DFT results

According to HSE06, V_O near the HfO2/Si(001) interface (1.0 Å into the amorphous HfO2 from interface 2, the lower (001) face of Si against HfO2, at a site bonded to 1 Hf + 1 Si) (remark: one site in one model; this method missed its lab check; includes rebonding) has a vertical level above valence band of Si (charge +1 to 0) of 0.82 eV, a relaxation energy after the vertical transition (charge +1 to 0) of 0.78 eV and a mass-weighted displacement ΔQ between the charge states (+1/0) of 5.0 amu^½ Å.

According to LAK with a full core hole on r2SCAN geometries, an O atom (neighbours Ga at 1.85 Å (which has 4 O), In at 2.11 Å (6 O), In at 2.20 Å (6 O)) in amorphous In-Ga oxide (In:Ga = 3:1) (defect-free, quenched sample 3, 1 eV broadening, energy scale calibrated to ZnO's measured peak) (remark: such values missed their lab check; a learned potential made the glass) has an onset of the O K-edge absorption (where the cross-section reaches 0.25 Mb) of 531.59 eV, a centroid of the O K-edge absorption (over 528 to 548 eV) of 538.27 eV, a peak energy of the O K-edge absorption (1st of 3 peaks) of 533.5 eV, a peak energy of the O K-edge absorption (2nd of 3 peaks) of 535.5 eV and a peak energy of the O K-edge absorption (3rd of 3 peaks) of 539.5 eV.

According to PBEsol ΔSCF on r2SCAN+rVV10 geometries, a C atom (bonded to 3 H and Al, and to Mg of the surface) of intact adsorbed AlMe3 on bare MgO(100) (coverage 0.71 per nm²) (remark: not checked against measurements) has a core-level C 1s binding-energy shift (relative to C bonded to 3 H and Al in gaseous AlMe3) of -1.69 eV.

According to RPBE, a substitutional palladium dopant in bcc tungsten (remark: the same calculation in PBEsol missed its lab check) has a relaxation volume of -0.3 Å³, a slope of the formation energy with tensile biaxial strain in the (110) plane of 6 meV/% and a slope of the formation energy with tensile strain under uniaxial stress along [100] of 2 meV/%.

At the ωB97M-V//ωB97X-D3(BJ) level, the gas-phase dissociation Nb(OMe)⁻ → Nb⁻ + OCH3 (remark: not checked against measurements; an atom's spin-orbit lowering may be too small) shows a dissociation energy at 0 K of 4.14 eV.

According to RPA@PBEsol//r2SCAN+rVV10, AlMe3 adsorbed on β-Si3N4(0001) with 6.0 F and 6.0 NH per nm² (coverage 0.67 per nm², intact) (remark: not checked against measurements; counts from the monomer, though the vapour can be largely dimers; at best metastable, as a reacted form is lower in r2SCAN+rVV10) has an adsorption energy (negative if bound) of -0.53 eV.

At the r2SCAN+rVV10 level, a 2-atom Au cluster on α-cristobalite SiO2(101) with 4.9 single silanols per nm² (lowest form found, unreacted with the surface) (remark: this method missed its lab check) shows a binding energy per atom against isolated adatoms (positive if bound) of 1.37 eV, an energy to detach one atom as an isolated adatom of 2.75 eV, an energy per atom relative to the bulk metal of 1.90 eV and a binding energy per atom against free atoms (positive if bound) of 1.92 eV.

At the r2SCAN level, an In atom (bonded to 5 O at 2.07 to 2.24 Å) in low-density amorphous InGaZnO4 (4.75 g/cm³) (defect-free, quenched sample 1) (remark: such values missed their lab check, which had only other elements; a learned potential made the glass) shows a quadrupole coupling C_Q of ¹¹⁵In of -143 MHz and a field-gradient asymmetry η of 0.50.

At the r2SCAN+rVV10 on rescaled rev-vdW-DF2 geometries level, Br in place of one Si atom 4.4 Å below the Si-terminated C54-TiSi2(111) surface (axes a < b < c) (remark: the same calculation in rev-vdW-DF2 missed its lab check on pure metals; the clean surface is partly reconstructed) shows a substitution energy (Br taken from gaseous HBr minus ½ H2, Si returned to solid Si) of 2.35 eV.

At the LAK on r2SCAN geometries level, an O atom (bonded to 1 In and 2 Ga; 3.11 Å from the defect) at an O vacancy holding one H (charge +1; as H on metal; the missing O was bonded to 1 In and 2 Ga; nearest metals Ga at 1.9 Å, Ga at 2.0 Å, In at 2.3 Å, In at 3.3 Å and Ga at 3.5 Å) in indium gallium oxide (amorphous, 1 In per 2 Ga) (remark: such values missed their lab check; a learned potential made the glass) shows a quadrupole coupling C_Q of ¹⁷O of 5.61 MHz.

According to RPBE, hexagonal ReB2 (P63/mmc) (remark: not checked against measurements) has a product ρλ of resistivity and mean free path (constant mean free path, along a) of 17.7 ×10⁻¹⁶ Ω m², a product ρλ of resistivity and mean free path (constant mean free path, along c) of 6.36 ×10⁻¹⁶ Ω m² and a product ρλ of resistivity and mean free path (constant mean free path, averaged over directions) of 11.1 ×10⁻¹⁶ Ω m².

According to PBEsol, Ta_2 cluster on 1L-MoS2 (unreacted with the surface) (remark: the same calculation in r2SCAN+rVV10 missed its lab check; a much lower form may have been missed; rests on an intact structure that is metastable against reacting with the surface; the heaped form may be barely stable, or a saddle) has an energy of the heaped or upright form less the flat-lying form of 1.47 eV.

At the transition-state theory on rev-vdW-DF2//r2SCAN+rVV10 level, the reaction O-H* + MoO2Cl2 → O-MoO2Cl* + HCl (first ligand exchange) on hydroxylated anatase TiO2(001) (4.7 terminal OH nm⁻²) (1.28 nm² cell) (remark: r2SCAN+rVV10 missed its lab check on barriers; a more strongly bound state lies off this path; the products lie above the transition state) shows a log10 of the rate constant of crossing the barrier in s⁻¹ (from the adsorbed state, 100 °C) of 5.3, a log10 of the rate constant of crossing the barrier in s⁻¹ (from the adsorbed state, 200 °C) of 6.8, a log10 of the rate constant of crossing the barrier in s⁻¹ (from the adsorbed state, 300 °C) of 7.7 and a log10 of the rate constant of crossing the barrier in s⁻¹ (from the adsorbed state, 400 °C) of 8.4.

At the harmonic transition-state theory on optB88-vdW//rev-vdW-DF2 level, the reaction H2* → 2 H* on Al-terminated RuAl(100) (remark: the same calculation in rev-vdW-DF2 missed its lab check on barriers) shows a log10 of the forward rate constant in s⁻¹ (200 °C) of 0.9, a log10 of the forward rate constant in s⁻¹ (300 °C) of 2.4, a log10 of the forward rate constant in s⁻¹ (400 °C) of 3.4, a log10 of the backward rate constant in s⁻¹ (300 °C, per site at unit coverages) of 1.4 and a log10 of the reaction probability per collision from the gas (300 °C) of -9.2.

At the transition-state theory on r2SCAN+rVV10 level, the reaction Ga-O + H2O → Ga-OH + H-O of one molecule with one Ga-O bond in a-Ga2O3 (at one 1.84 Å bond picked as typical, with the attacked Ga bonded to 5 O, and the leaving O to 3 Ga at angles of 99° and 129° to the bond) (remark: not checked against measurements; a learned potential made the glass; other bonds change too; the search is unsure in glasses with a metal; the attacked bond doesn't fully break; no tunnelling or back reaction) shows a log10 of the rate per bond in s⁻¹ (in equilibrium with the gas at 1 bar, 400 °C) of -2.5 and a log10 of the rate per bond in s⁻¹ (in equilibrium with the gas at 1 bar, 900 °C) of 0.8.

At the rev-vdW-DF2 level, AlCl2F* on γ-TiAl(110) with Al termination (remark: this method missed its lab check on binding energies) shows a harmonic free energy of adsorption at 10 Pa (200 °C) of -0.81 eV, a harmonic free energy of adsorption at 10 Pa (300 °C) of -0.54 eV and a harmonic free energy of adsorption at 10 Pa (400 °C) of -0.29 eV.